Simulation summary

Within optB88-vdW//r²SCAN+rVV10, the reaction O-[C2H6ClSi]* + MoCl5 → O-MoCl4* + [C2H6ClSi]Cl at a full inhibitor layer of dichlorodimethylsilane (bound by SiMe2Cl2 + H* → SiC2H6Cl* + HCl; 3.6 per nm²) on a-Al2O3 with an OH site density of 7.2 sites/nm² (surface cell area 1.11 nm²) (remark: not checked against measurements; from a constrained structure, not a true saddle; one patch of a glass that a learned potential made; the slab has a lower form) is found to have a transition-state energy referenced to the reactants at infinite separation of 2.73 eV and an activation barrier from the adsorbed state of 3.40 eV. The reaction O-[C3H9Si]* + Hf(OiPr)4 → O-Hf(OiPr)3* + [C3H9Si]OiPr (Hf(OiPr)4 = tetraisopropoxohafnium) at a full inhibitor layer of (dimethylamino)trimethylsilane (bound by SiMe3(NMe2) + H* → SiC3H9* + C2H7N; 2.8 per nm²) on a-SiO2 with an OH site density of 4.1 sites/nm² (surface cell area 1.45 nm²) was studied in HSE06-D3(BJ)//r²SCAN+rVV10 (remark: not checked against measurements; an unconfirmed saddle; one patch of a glass that a learned potential made; the slab has a lower form), where its transition-state energy referenced to the reactants at infinite separation equals 1.48 eV and its activation barrier from the adsorbed state equals 2.39 eV. The reaction MoO2Cl2 → MoOCl2* + O* at a full inhibitor layer of acetic acid (bound by AcOH → C2H3O2* + ½ H2; 7.6 per nm²) on bare Ru(0001) surface (surface cell area 1.57 nm²) was studied in r²SCAN+rVV10 (remark: not checked against measurements; the inhibitors move aside, over an unknown barrier), where its transition-state energy referenced to the reactants at infinite separation equals 1.54 eV, its ΔE_TS, inhibited minus uninhibited surface, each at its best site equals 4.60 eV and its ΔE_rxn (separated reactants → adsorbed products) equals 1.02 eV. The reaction [C2H5O]* + Hf(MeCp)2Me(OMe) → Me* + [C2H5O]Hf(MeCp)2(OMe) (Hf(MeCp)2Me(OMe) = methoxo(methyl)bis(methylcyclopentadienyl)hafnium) at a full inhibitor layer of ethanol (bound by EtOH → C2H5O* + ½ H2; 6.7 per nm²) on bare W(110) surface (surface cell area 1.48 nm²) was studied in optB88-vdW//r²SCAN+rVV10 (remark: not checked against measurements; a higher saddle may lie on the way; an inhibitor lifts off the surface, over an unknown barrier; includes a rearrangement of the surface; the top may be a constrained point on the way into the layer), where its transition-state energy referenced to the reactants at infinite separation equals 2.05 eV. Within r²SCAN+rVV10, the reaction N-H* + Hf(NMe2)4 → N-Hf(NMe2)3* + HNMe2 (Hf(NMe2)4 = tetrakis(dimethylamido)hafnium) at a full inhibitor layer of bis(dimethylamino)dimethylsilane (bound by SiMe2(NMe2)2 + H* → SiC4H12N* + C2H7N; 2.0 per nm²) on β-Si3N4(0001) with 6.0 OH and 6.0 NH per nm² (1.50 nm² cell) (remark: not checked against measurements; a surface atom is drawn up, over an unknown barrier; from a constrained structure, not a true saddle; other bonds change too; the slab has a lower form) is found to have a transition-state energy referenced to the reactants at infinite separation of 4.37 eV, an activation barrier from the adsorbed state of 4.94 eV and a ΔE_TS, inhibited minus uninhibited surface, each at its best site of 4.72 eV.